Relaxed structures from a DFT study of interstitial C near the interface of nitrided SiO2 on the polar faces of 4H-SiC

They can include metastable forms and reference structures, such as a clean host or a free molecule. Learned potentials proposed many of the starting structures, and made any amorphous part.

A periodic cell (C167H6N26O124Si244), relaxed in HSE06:
567
Lattice="10.6704 11.089 0 -11.524 11.089 0 -0.4669 -0.38 26.8402" pbc="T T T"
C -3.521 11.755 0.575
C 7.569 11.792 0.563
C 3.318 7.288 0.714
C 0.212 7.937 0.689
C 1.614 13.149 0.734
C -9.482 13.151 0.729
C 2.858 18.379 0.712
C -0.235 19.028 0.7
C -0.96 2.935 0.829
C -4.762 6.514 0.77
C 6.316 6.594 0.762
C -1.372 14.01 0.839
C 1.219 5.059 0.889
N -2.715 8.771 0.917
N 8.381 8.794 0.905
N -5.686 9.555 0.903
N 5.409 9.579 0.902
N -0.542 10.959 0.926
N 10.55 10.968 0.922
C 0.787 16.143 0.888
N -1.846 5.819 1.038
N -8.643 10.243 0.968
N 2.459 10.25 0.968
N -6.502 12.453 0.973
N 4.586 12.468 0.956
N 6.674 14.695 1
N -7.359 15.346 1.038
N 3.77 15.372 1.001
N -2.289 16.894 1.036
N -4.334 14.595 1.127
Si -6.071 7.848 1.312
Si 5.029 7.884 1.345
Si 2 8.545 1.339
Si -1.044 9.277 1.317
Si -3.985 9.988 1.286
Si 7.11 10.015 1.281
Si -1.784 12.206 1.339
Si 9.311 12.221 1.333
Si -1.473 20.379 1.324
Si 0.775 3.33 1.448
Si -3.049 7.067 1.428
Si -6.951 10.749 1.398
Si 4.142 10.766 1.395
Si -9.939 11.413 1.375
Si 1.158 11.41 1.382
Si -4.812 12.939 1.42
Si 6.261 12.991 1.376
Si -7.76 13.664 1.407
Si 3.34 13.678 1.39
Si -5.643 15.805 1.35
Si 2.519 16.603 1.448
Si -3.478 18.173 1.395
Si 1.563 19.635 1.354
Si -2.316 4.132 1.461
Si 2.951 5.504 1.458
Si -0.156 6.244 1.488
Si 0.352 14.414 1.454
Si -2.715 15.185 1.503
Si 5.419 15.864 1.46
Si -0.594 17.329 1.49
C -6.104 7.765 3.222
C 4.996 7.779 3.234
C 1.998 8.49 3.237
C -0.966 9.23 3.227
C -3.965 10.015 3.212
C 7.134 10.028 3.204
C -1.834 12.212 3.239
C 9.262 12.218 3.233
C 1.563 19.58 3.247
C -1.398 20.324 3.229
C 0.753 3.329 3.312
C -2.261 4.083 3.323
C 2.886 5.561 3.318
C -0.115 6.284 3.337
C -3.117 7.048 3.299
C -6.954 10.719 3.28
C 4.145 10.732 3.276
C -9.942 11.464 3.266
C 1.157 11.464 3.269
C -4.809 12.911 3.298
C 6.289 12.941 3.263
C -7.807 13.664 3.293
C 3.291 13.677 3.281
C 0.328 14.417 3.318
C -5.659 15.899 3.273
C 5.432 15.913 3.323
C 2.457 16.649 3.314
C -0.547 17.37 3.337
C -3.554 18.14 3.272
C -2.668 15.169 3.353
Si 0.306 1.601 3.9
Si 2.462 3.823 3.931
Si -0.544 4.556 3.938
Si -3.538 5.323 3.94
Si 4.6 6.046 3.903
Si 1.596 6.783 3.924
Si -1.405 7.531 3.92
Si -4.397 8.288 3.88
Si 6.703 8.296 3.877
Si -7.389 8.996 3.884
Si 3.71 9.004 3.886
Si 0.727 9.732 3.884
Si -2.256 10.476 3.865
Si 8.841 10.485 3.863
Si -5.247 11.208 3.915
Si 5.853 11.227 3.897
Si -8.233 11.948 3.916
Si 2.863 11.956 3.911
Si -0.122 12.688 3.904
Si -3.111 13.429 3.92
Si 7.986 13.437 3.907
Si -6.088 14.173 3.907
Si 5.005 14.174 3.916
Si 2.033 14.914 3.932
Si -3.972 16.405 3.922
Si 4.158 17.146 3.923
Si 1.163 17.872 3.924
Si -1.84 18.62 3.911
Si 0.296 20.824 3.888
Si -0.964 15.645 3.954
C 0.303 1.603 5.79
C 2.451 3.83 5.81
C -0.545 4.565 5.814
C -3.538 5.319 5.817
C 4.587 6.056 5.795
C 1.591 6.788 5.81
C -1.407 7.532 5.804
C -4.401 8.275 5.785
C 6.7 8.28 5.78
C -7.387 8.996 5.788
C 3.711 9.001 5.787
C 0.73 9.731 5.781
C -2.259 10.473 5.768
C 8.838 10.476 5.765
C -5.248 11.213 5.808
C 5.852 11.223 5.794
C -8.232 11.954 5.805
C 2.866 11.959 5.801
C -0.123 12.691 5.793
C -3.107 13.432 5.806
C 7.989 13.435 5.797
C -6.087 14.178 5.798
C 5.009 14.178 5.801
C 2.025 14.919 5.812
C -0.967 15.654 5.825
C -3.966 16.41 5.806
C 4.155 17.147 5.807
C 1.162 17.876 5.81
C -1.838 18.621 5.797
C 0.301 20.821 5.783
Si 0.74 3.331 6.416
Si -2.26 4.08 6.414
Si 2.883 5.559 6.417
Si -0.124 6.3 6.417
Si -3.116 7.045 6.427
Si -6.102 7.778 6.427
Si 4.998 7.777 6.419
Si 2.01 8.509 6.431
Si -0.976 9.252 6.418
Si -3.966 9.99 6.419
Si 7.132 9.995 6.414
Si -6.956 10.72 6.427
Si 4.144 10.725 6.421
Si -9.941 11.454 6.407
Si 1.158 11.454 6.406
Si -1.831 12.191 6.405
Si 9.267 12.194 6.401
Si -4.816 12.941 6.425
Si 6.284 12.944 6.425
Si -7.791 13.684 6.417
Si 3.305 13.685 6.42
Si 0.314 14.419 6.421
Si -2.689 15.17 6.412
Si -5.668 15.907 6.425
Si 5.428 15.908 6.43
Si 2.451 16.648 6.424
Si -0.553 17.39 6.419
Si -3.545 18.133 6.423
Si 1.581 19.597 6.431
Si -1.406 20.342 6.416
C -1.405 1.1 8.278
C 0.739 3.334 8.296
C -2.267 4.086 8.284
C -5.247 4.818 8.316
C 2.882 5.56 8.296
C -0.13 6.306 8.291
C -3.113 7.041 8.317
C -6.103 7.774 8.316
C 4.995 7.774 8.311
C -9.091 8.508 8.327
C 2.008 8.508 8.326
C -0.975 9.257 8.31
C -3.967 9.989 8.31
C 7.129 9.992 8.306
C -6.957 10.722 8.32
C 4.142 10.724 8.316
C -9.939 11.45 8.285
C 1.16 11.45 8.284
C -1.831 12.188 8.281
C -4.816 12.947 8.313
C 6.282 12.948 8.312
C -7.788 13.689 8.294
C 3.309 13.689 8.296
C 0.313 14.422 8.299
C -2.695 15.176 8.283
C -5.673 15.908 8.313
C 2.453 16.649 8.3
C -0.559 17.397 8.293
C -3.541 18.131 8.315
C -1.404 20.346 8.309
Si -1.002 2.834 8.867
Si -3.963 3.59 8.938
Si 1.168 5.094 8.889
Si -1.826 5.801 8.934
Si -4.823 6.543 8.946
Si -2.681 8.769 8.942
Si 5.423 9.491 8.947
Si -11.639 10.98 8.937
Si -0.54 10.98 8.938
Si -3.535 11.714 8.937
Si 7.562 11.715 8.936
Si -6.525 12.452 8.941
Si 4.573 12.452 8.942
Si -9.486 13.164 8.888
Si 1.611 13.163 8.89
Si -1.43 13.924 8.867
Si -4.391 14.679 8.937
Si -7.376 15.413 8.948
Si 0.738 16.183 8.891
Si -2.255 16.891 8.934
Si -5.25 17.632 8.944
Si -3.11 19.858 8.941
Si -7.808 7.276 8.959
Si 3.291 7.276 8.957
Si 0.295 8.019 8.954
Si -5.675 9.491 8.95
Si -8.667 10.232 8.958
Si 2.432 10.232 8.957
Si 3.719 15.413 8.951
Si -0.134 19.109 8.955
C -1.011 2.833 10.714
C 1.168 5.107 10.749
C -9.476 13.154 10.747
C 1.621 13.154 10.748
C -1.438 13.923 10.714
C 0.74 16.196 10.75
C -3.957 3.596 10.83
C -1.823 5.799 10.834
C -4.82 6.543 10.839
C -2.68 8.778 10.833
C -5.682 9.482 10.847
C 5.415 9.482 10.846
C -11.632 10.991 10.84
C -0.533 10.991 10.84
C -3.534 11.721 10.831
C 7.563 11.721 10.831
C -6.53 12.453 10.833
C 4.567 12.454 10.834
C -4.384 14.686 10.829
C -2.251 16.889 10.834
C -5.247 17.633 10.839
C -3.108 19.868 10.833
C -7.816 7.269 10.863
C 3.281 7.269 10.862
C 0.28 8.016 10.86
C -8.674 10.227 10.866
C 2.425 10.228 10.866
C -7.375 15.417 10.855
C 3.721 15.416 10.857
C -0.147 19.106 10.861
Si 0.734 3.334 11.14
Si 0.307 14.422 11.139
Si -1.387 1.143 11.435
Si -2.23 4.063 11.436
Si -3.105 7.047 11.432
Si -1.813 12.232 11.434
Si -4.823 12.961 11.436
Si 6.274 12.962 11.439
Si -2.657 15.152 11.434
Si -3.532 18.136 11.434
Si -5.231 4.821 11.476
Si 2.846 5.54 11.488
Si -0.119 6.275 11.487
Si -6.11 7.75 11.491
Si 4.987 7.75 11.492
Si -9.112 8.494 11.485
Si 1.986 8.494 11.484
Si -0.978 9.28 11.474
Si -3.976 9.998 11.451
Si 7.12 9.999 11.453
Si -6.956 10.725 11.458
Si 4.141 10.725 11.46
Si -9.934 11.483 11.501
Si 1.165 11.483 11.502
Si -7.818 13.689 11.458
Si 3.279 13.688 11.46
Si -5.657 15.911 11.476
Si 2.418 16.628 11.488
Si -0.547 17.364 11.487
Si -1.406 20.37 11.476
C 0.734 3.33 12.863
C 0.308 14.418 12.863
C -1.37 1.173 13.333
C -3.098 7.06 13.294
C -3.987 10.01 13.336
C 7.109 10.011 13.338
C -6.96 10.712 13.346
C 4.136 10.713 13.349
C -1.796 12.262 13.331
C -4.84 12.975 13.303
C 6.257 12.976 13.306
C -3.524 18.149 13.298
C -2.194 4.052 13.353
C -5.192 4.833 13.388
C 2.824 5.503 13.425
C -0.129 6.253 13.439
C -6.129 7.721 13.41
C 4.968 7.722 13.412
C -9.13 8.484 13.368
C 1.966 8.486 13.367
C -0.987 9.315 13.381
C -7.836 13.704 13.364
C 3.261 13.703 13.367
C -2.62 15.14 13.35
C -5.616 15.922 13.389
C 2.396 16.591 13.422
C -0.555 17.341 13.439
C -1.413 20.404 13.385
C -9.933 11.507 13.486
C 1.165 11.508 13.488
Si 0.358 1.842 13.886
Si -2.691 2.36 13.92
Si 2.21 3.737 13.878
Si -0.373 4.383 13.891
Si -3.434 5.334 13.916
Si -1.421 7.586 13.949
Si -7.414 8.983 13.922
Si 3.681 8.984 13.924
Si -2.296 10.558 13.94
Si 8.8 10.557 13.944
Si -5.268 11.252 13.935
Si 5.826 11.253 13.94
Si -0.069 12.931 13.886
Si -3.117 13.449 13.916
Si 1.783 14.826 13.878
Si -0.8 15.471 13.889
Si -3.857 16.422 13.919
Si -6.547 5.962 14.047
Si 4.552 5.962 14.049
Si -4.398 8.265 13.962
Si 6.699 8.265 13.964
Si -8.19 11.979 13.993
Si 2.907 11.98 14
Si -6.102 14.219 13.982
Si 4.994 14.219 13.985
Si -1.845 18.673 13.953
Si 1.565 6.735 14.077
Si -10.378 9.744 14.062
Si 0.716 9.746 14.06
Si 1.139 17.822 14.077
C 0.735 3.301 15.176
C 0.307 14.39 15.175
H -4.386 8.261 15.442
H 6.714 8.261 15.444
O -3.15 5.463 15.529
O -7.609 8.941 15.544
O 3.478 8.944 15.545
O -3.557 16.545 15.531
O -2.711 2.196 15.558
O -2.55 10.748 15.575
O 8.542 10.746 15.577
O -7.885 12.062 15.614
O 3.212 12.066 15.622
O -3.136 13.287 15.554
O 4.549 5.676 15.688
N -1.6 7.788 15.66
N -5.223 11.505 15.676
N 5.868 11.509 15.681
N -6.148 14.197 15.742
N 4.945 14.201 15.747
O 4.116 16.767 15.686
N -2.012 18.868 15.666
N 0.728 9.435 15.806
N 0.314 20.517 15.806
N 1.626 6.804 15.855
N 1.207 17.886 15.855
Si -3.606 11.855 16.182
Si 7.488 11.853 16.184
H 0.72 3.273 16.264
Si -8.964 8.438 16.279
Si 2.122 8.447 16.281
Si -6.468 12.557 16.271
Si 4.626 12.564 16.284
H 0.291 14.361 16.263
Si -2.12 6.333 16.42
Si -2.53 17.414 16.428
O -0.749 5.457 16.68
Si -0.628 8.788 16.686
Si -6.509 15.587 16.724
Si 4.583 15.594 16.726
O -1.16 16.539 16.704
Si -1.036 19.865 16.69
Si 0.596 6.269 17.16
Si 0.192 17.35 17.173
O -4.986 5.201 17.702
O -2.884 6.782 17.741
O 0.019 7.695 17.708
O -5.407 16.277 17.706
O -3.307 17.867 17.741
O -0.388 18.775 17.716
O -8.508 8.435 17.807
O 2.577 8.456 17.808
O -1.329 9.703 17.821
O -3.622 11.984 17.76
O 7.467 11.974 17.763
O -7.598 15.018 17.825
O 3.5 15.029 17.835
O -1.73 20.788 17.82
O -6.629 12.595 17.883
O 4.472 12.614 17.899
Si -4.238 6.379 18.509
Si -4.649 17.445 18.519
O 1.124 5.674 18.595
O 0.753 16.754 18.598
O -5.146 7.711 18.673
O 5.964 7.68 18.716
Si -7.534 13.664 18.724
Si 3.564 13.681 18.743
O 0.26 0.678 18.825
O -0.149 11.756 18.801
O -9.022 13.081 18.928
O 2.077 13.091 18.931
Si -1.093 10.495 19.203
Si 10.009 10.484 19.209
Si -8.638 8.868 19.339
Si 2.457 8.875 19.346
O 6.01 10.348 19.312
O -5.076 10.368 19.31
Si -3.91 11.498 19.262
Si 7.182 11.475 19.261
O -9.052 10.429 19.352
O 2.073 10.443 19.381
Si -9.816 11.843 19.549
Si 1.286 11.849 19.549
Si -5.57 8.868 19.726
Si 5.526 8.85 19.747
O 8.557 10.824 19.747
O -2.53 10.865 19.765
O -3.696 5.854 19.93
O -4.079 16.902 19.924
Si 0.631 6.419 19.991
O -7.159 8.806 19.974
O 3.935 8.775 19.983
Si 0.262 17.471 20.01
O -1.007 6.26 20.091
O 1.403 7.866 20.062
O -4.115 12.839 20.136
O 6.98 12.811 20.14
O -1.372 17.276 20.062
O 1.002 18.935 20.075
O -6.895 13.835 20.184
O 4.17 13.868 20.22
O -0.389 9.856 20.556
O -0.814 20.938 20.566
Si -2.328 5.541 20.732
Si -2.705 16.615 20.726
O -2.208 3.912 20.804
O -2.631 14.993 20.898
O -4.885 8.483 21.128
O -10.1 11.982 21.15
O 0.974 12.002 21.143
O 6.216 8.5 21.162
Si -3.199 2.732 21.316
O 1.114 5.703 21.359
Si -3.647 13.809 21.356
O 0.733 16.78 21.405
Si -6.43 13.649 21.713
Si 4.673 13.715 21.744
Si -10.893 10.722 21.824
Si 0.193 10.733 21.814
O -5.038 14.466 21.9
O 6.094 14.483 21.874
O 7.612 10.511 22.113
O -2.557 6.099 22.222
O -3.481 10.425 22.162
O -6.058 12.134 22.164
O 4.971 12.187 22.206
O -2.876 17.296 22.173
O -2.451 1.905 22.496
Si -4.479 9.212 22.493
Si 6.656 9.28 22.489
O -2.93 12.941 22.521
O -7.653 14.074 22.661
O 3.536 14.247 22.744
O -0.571 0.119 22.762
O -9.848 9.96 22.801
O 1.248 9.973 22.781
O -1.008 11.203 22.759
Si 1.177 5.757 22.962
Si -2.567 11.439 23.01
Si 8.544 11.486 22.989
Si 0.83 16.884 23.01
O -5.758 9.803 23.273
O 5.39 9.859 23.29
O 1.68 4.293 23.393
O -3.743 8.153 23.417
O 7.478 8.266 23.405
Si -3.738 17.786 23.417
Si -3.385 6.598 23.493
O 2.197 6.889 23.479
O 1.381 15.474 23.539
O -5.135 16.969 23.472
O 1.871 18.024 23.474
Si -6.221 11.316 23.552
Si 4.859 11.345 23.581
O -4.73 5.719 23.683
O -0.196 6.087 23.727
O -0.559 17.203 23.765
Si 3.078 3.672 23.872
O 3.309 11.249 23.942
O -7.781 11.309 23.88
Si 2.737 14.775 24.032
Si -9.062 10.389 24.158
Si 1.987 10.373 24.17
O 4.046 4.893 24.292
O 4.493 7.491 24.422
Si 5.163 6.028 24.484
O 8.176 11.136 24.544
O -2.898 11.107 24.576
O -6.543 7.332 24.694
Si -5.831 5.882 24.842
O -2.501 6.53 24.828
Si -8.137 7.542 24.806
Si 2.904 7.545 24.758
O -5.372 11.942 24.801
O 5.705 11.993 24.82
O 3.741 15.793 24.782
O -2.947 17.576 24.796
O -8.566 9.075 24.93
O 2.385 9.035 24.959
Si -1.014 6.046 25.118
O -9.987 11.284 25.121
O 1.05 11.259 25.125
O 2.214 13.641 25.062
O -8.888 13.732 25.052
Si -1.439 17.13 25.12
O -0.04 2.193 25.24
O -0.476 13.288 25.24
O -2.817 2.374 25.38
O -3.251 13.441 25.397
O -1.138 4.477 25.515
Si -3.917 11.939 25.543
Si 7.177 11.969 25.529
O -1.578 15.561 25.51
Si 1.451 1.71 25.688
Si 0.996 12.77 25.698
Si -1.357 2.916 25.858
Si -1.795 13.999 25.868
O 2.709 6.691 26.133
O -0.287 7.125 26.132
O 2.09 17.824 26.15
O -0.778 18.233 26.144
O -5.013 5.881 26.226
C -5.827 16.762 26.245
O -5.922 15.517 26.277
H 0.791 4.686 26.64
H 0.357 15.767 26.639
